{"compound": "TiMo3S4Se4", "space_group": "P3m1", "system": "phosphorus substituting for sulfur (site 1 of 4), 1/16 substitution", "method": "PET-OMat-S (machine-learned potential)", "remark": "doubtful: it includes the strain energy of another functional's geometry", "substitution energy [eV]": 1.37}
{"compound": "CaPtAs", "space_group": "Pmc21", "system": "Ba substituting for Ca (next to 4 As and 6 Pt), 1 in 8", "method": "MS1", "remark": "doubtful: it includes the strain energy of another functional's geometry", "substitution energy [eV]": 0.53}
{"compound": "Mn3Al4", "space_group": "I4/mmm", "system": "Cu substituting for Mn (8-fold site), 1 in 15", "method": "PBEsol", "substitution energy [eV]": 0.77}
{"compound": "Mg4Au5Cu", "space_group": "P4/mmm", "system": "cadmium substituting for magnesium (8-fold site), 1/16 substitution", "method": "MS-PBEl", "remark": "doubtful: it includes the strain energy of another functional's geometry", "substitution energy [eV]": 0.91}